Calculations on AgSeS2 (space group C2) (no spin) with DFT-PBE yield a density of 3.96 g/cm³ and a cohesive energy of 2.75 eV/atom.

Calculations on K2SrSnI6 (space group P2/m) with DFT (r2SCAN) yield a density of 3.23 g/cm³, an energy above competing phases of 82 meV/atom and a cohesive energy of 2.78 eV/atom.

Calculations on Nb2Br7F3 (space group No. 5) with vdW-DF-cx yield a density of 3.81 g/cm³.

Calculations on Fe2OBr4 (space group No. 12) with r2SCAN+U+rVV10 yield a density of 4.07 g/cm³ and an energy above competing phases of 194 meV/atom.

With DFT (r2SCAN), we obtain for CrWCl6 (space group No. 8) a density of 3.98 g/cm³, an energy above competing phases of 25 meV/atom and a cohesive energy of 3.65 eV/atom.

Calculations on BaAl2Ge4 (space group No. 139) with DFT (r2SCAN) yield a density of 4.60 g/cm³, an energy above competing phases of 89 meV/atom, a cohesive energy of 3.80 eV/atom and a states at Fermi level of 0.19 per eV per atom.

With r2SCAN+rVV10, we obtain for TlLaO2 (space group No. 164) a density of 8.15 g/cm³, an energy above competing phases of 17 meV/atom and a cohesive energy of 5.64 eV/atom.

Calculations on C4H4O4Br2 (space group No. 15) with r2SCAN+D4 yield a density of 2.64 g/cm³ and an energy above competing phases of 136 meV/atom.

Calculations on ordered Hf0.5Zr0.5Co2 (space group No. 216) with DFT (r2SCAN) yield a density of 10.14 g/cm³, an energy above competing phases of 37 meV/atom, a cohesive energy of 5.40 eV/atom and a states at Fermi level of 0.51 per eV per atom.

With DFT-PBE, we obtain for Zr4OsIr2Cl2 (space group No. 115) a density of 8.75 g/cm³, an energy above competing phases of 95 meV/atom, a cohesive energy of 6.63 eV/atom and a states at Fermi level of 0.52 per eV per atom.

Calculations on GdNiPtZn3 (space group R3m) with r2SCAN+rVV10 yield a density of 11.21 g/cm³, a cohesive energy of 3.94 eV/atom and a states at Fermi level of 0.597 per eV per atom.

With DFT (r2SCAN), we obtain for RbPd2P2 (space group No. 139) a density of 5.24 g/cm³, an energy above competing phases of 76 meV/atom, a cohesive energy of 3.65 eV/atom and a states at Fermi level of 0.43 per eV per atom.